Calculated properties

At the TM level, the (100) surface of IrCo2 (space group C2/m) (8.9 Å film) shows a near-Fermi-level density of states (DOS, window half-width ≈ 0.2 eV) of 1.152 states/eV per atom, a spin polarization P close to the Fermi level of -28.19 % and a maximum spin magnetic moment on a single atom of 1.994 μB.
At the PET-OMat-S (machine-learned potential) level, the P_N defect (site 4 of 5) in Ti6Cr2C3N5 (space group #1) (1 out of 10) shows a substitutional energy of 3.37 eV.
At the SevenNet-0 (machine-learned potential) level, intermetallic Ta4Nb4Pb (space group #44) shows an enthalpy of formation of 0.08 eV per atom.
According to PET-OMat-S+D3(BJ) (machine-learned potential), Na5HCl4 (space group #166) has an enthalpy of formation of -1.70 eV per atom.
According to v2-sregTM, MgSc2Sn2 (space group P4/mbm) has a near-Fermi-level density of states (DOS, window half-width ≈ 0.2 eV) of 0.413 states/eV per atom.
At the HSE level, the Zn_Si defect (3-fold site) in Yb3Si5 (ytterbium silicide) (space group #157) (1 out of 15) (remark: doubtful: it includes the strain energy of another functional's geometry) shows a substitutional energy of 0.90 eV.
At the MS-B86bl level, CdZn4S4Se (space group I-4m2) (remark: doubtful: it includes the strain energy of another functional's geometry) shows an enthalpy of formation of -0.66 eV per atom.
At the PBEsol+SOC level, intermetallic RuFeAl2 (space group #225) shows a total magnetic moment per atom of 0.29 μB per atom.
According to r2SCAN+D3(BJ), a sheet of NiNb2S4Se2 (space group C2/m) (1 layer) has a cleavage energy of 0.43 J/m^2.
According to GGA-PBEsol, KNaLiNiO2 (space group #119) has a ρ of 3.033 g/cm^3, a mean nearest-neighbour (NN) spacing of 2.093 Å, an average distance between Na and its 4 nearest neighbours of 2.254 Å and an average distance between Li and its 4 nearest neighbours of 2.254 Å.
According to BEEF-vdW, the intermetallic PdAl3(100) surface (space group #62) (6.7 Å slab) has a near-Fermi-level density of states (DOS, window half-width ≈ 0.2 eV) of 0.207 states/eV per atom.
At the vdW-DF-C09 level, intermetallic NiAuSn6 (space group #12) (remark: doubtful) shows a near-Fermi-level density of states (DOS, window half-width ≈ 0.4 eV) of 0.473 states/eV per atom.
According to HSE, the (100) surface of ScSeS (space group P21) (7.4 Å film) (remark: doubtful: the cells may differ in a second way, such as a distortion that only some of them made, so their differences needn't come from the stated change) has an ionisation energy of 5.43 eV.
According to SevenNet-l3i5 (machine-learned potential), the CuAlSTe(010) surface (space group #9) (11.9 Å slab) has an E_surf of 0.28 J/m^2.
At the r²SCAN level, W4Mo4Si12GeC19 (space group #160) shows a unit-cell parameter a of 6.237 Å and a unit cell dimension c of 41.70 Å.
At the GGA-PBEsol level, a (100) slab of YTaGe (yttrium tantalum germanide) (space group #129) (8.0 Å slab) shows a near-Fermi-level density of states (DOS, window half-width ≈ 0.2 eV) of 0.907 states/eV per atom.